DFT results

[PBEsol on HSE06 geometries] diamond-cubic Ge, Sb_Ge-V_Ge pair, at the measured lattice, charge -1, spin 1, about C3v symmetry, nucleus: Ge with 4 Ge at 2.45 to 2.50 Å, 2.5 Å from the atom with the most spin, mean of 6 alike (remark: the ground state is unsure; probably depends on the cell's size; the isotropic part lacks core polarization): isotropic component of the germanium-73 hyperfine tensor = -5.50 MHz, b(⁷³Ge) (hyperfine tensor with A∥ = a + 2b) = -1.14 MHz